Crystal; Case; Method; Remark; Result
free-standing Hf0.5Zr0.5O2 slab (parent phase: tetragonal P42/nmc, orientation: (101), cation layers: 5); indices for lattice parameters 3.6, 3.6 and 5.2 Å, cation planes alternately Hf and Zr, 1×2 slab, pristine surfaces; r2SCAN+rVV10; "not checked against measurements; the k-mesh can miss a band edge"; "ionisation energy (face with the higher vacuum level) 7.30 eV; ionisation energy (face with the lower vacuum level) 7.26 eV; electron affinity (face with the higher vacuum level) 2.72 eV; electron affinity (face with the lower vacuum level) 2.68 eV; computed band gap (counting any surface states) 4.58 eV"
one Al atom on free-standing monolayer 1T-TiS2 with one S vacancy in the upper face; -; RPBE on r2SCAN+rVV10 geometries; the same calculation in r2SCAN+rVV10 missed its lab check; "energy relative to the free atom (at the transition state for passing through) -1.14 eV; energy relative to an adatom on the pristine sheet (at the transition state for passing through) 1.77 eV"
SiH3(NEt2) adsorbed on bare NiAl(110); molecular adsorption, coverage 1.08 nm⁻²; r2SCAN+rVV10; -; "deformation energy of the surface 0.54 eV; deformation energy of the adsorbate 2.11 eV; interaction energy of the deformed adsorbate and surface -4.65 eV; nonlocal dispersion term of the adsorption energy -0.57 eV"
pristine Ru(0001); ordered monolayer of the phosphonic acid C4H11O3P (R-PO(OH)2 → RPO3* + H2, R = butyl), 3.17 molecules per square nanometre, with 1 in the computational cell; r2SCAN+rVV10 on rev-vdW-DF2 geometries; "this kind of calculation missed its lab check; such changes were mostly too negative"; change in work function on coating -0.81 eV
c-Si; defect pair of substitutional Pt and interstitial H, charge 0, Cs symmetry, local vibrational mode: the 3rd highest of 3, a bend or wag of H across its bond to Pt; HSE06 at r2SCAN's lattice; -; harmonic wavenumber (64-site cell, one k-point) 528 cm-1
wurtzite-type AlN containing Zr at 18.8% of cation sites and charge-balancing cation vacancies at 6.25% of cation sites; cell and ions relaxed to zero stress, single Al36Zr9N48 SQS cell; PBEsol; -; "static permittivity perpendicular to c (at fixed strain) 10.17; static permittivity along c (at fixed strain) 17.20"
bare monoclinic ZrO2(-111); ordered monolayer of the amine C18H39N (R-NH2 → RNH2*, R = octadecyl), 4.51 molecules per nm², 2 per cell; BEEF-vdW on rev-vdW-DF2 geometries; "this kind of calculation missed its lab check; such changes were mostly too negative"; change in work function on coating (the step in the vacuum level, with no band bending) -2.43 eV
2×1-reconstructed Ge(001), otherwise H-terminated; reaction SiHCl3(g) → SiCl3* + H* (dissociative adsorption) at the two atoms of one dimer (bare Ge and bare Ge), 2.56 nm² supercell; HSE06-D3(BJ)//r2SCAN+rVV10 with a ωB97M-V cluster correction; not checked against measurements; "adsorption energy before reaction (negative if bound) -0.55 eV; reaction energy (from the separated reactants to the product) -2.05 eV"
organosilicate glass (SiCOH) with CH2 as a quarter of its bridges (modelled as Si32C16O48H32); reaction Si-O + H2O → Si-OH + H-O of one molecule with one Si-O bond, at one 1.63 Å bond picked for a low transition state, with the attacked Si bonded to 3 O and 1 C, and the leaving O to 2 Si at an angle of 138° to the bond; PBE0-D3(BJ) on r2SCAN+rVV10 geometries; "barely checked against measurements; the glass is a bond-switching model; probably about 0.2 eV too low, to judge by coupled cluster on molecules; the highest of 2 saddles"; "transition-state energy (relative to the free gas and the empty glass) 0.82 eV; activation barrier (from the molecule's lowest state beside the bond) 1.32 eV"
NH2/NH-terminated amorphous Si3N4 (4.3 NH2/nm², 4.3 NH/nm²); reaction NH2* + FC6H4NH2 → C6H5FN* + NH3, 1.16 nm² slab cell, gas phase at 10 Pa; transition-state theory on HSE06-D3(BJ)//r2SCAN+rVV10; "r2SCAN+rVV10 missed its lab check on sticking probabilities; its edge-sharing tetrahedra may be unusually reactive; one patch of a glass that a learned potential made; the adsorbed and transition states count from slightly different forms of the surface; the slab has a lower form; with estimated vibrations"; "Arrhenius activation energy of the reaction from the adsorbed state (250 °C) 1.76 eV; log10 of the rate constant of the reaction from the adsorbed state in s⁻¹ (250 °C) -5.1"
dissociation of IrCl2(NH2)⁺ into IrCl2 and NH2⁺ in the gas phase; -; ωB97M-V//ωB97X-D3(BJ); not checked against measurements; dissociation energy at 0 K 4.97 eV
Al2O3-on-germanium system with (001) substrate orientation; mean line of the regular Ge atoms inside the Ge in a stack; r2SCAN ΔSCF on HSE06 geometries; one small model of the interface; difference of the Ge 2p binding energy from that of gaseous GeH4 (the solid's counted from the valence band maximum of Ge, and the gas's from the vacuum level) -7.44 eV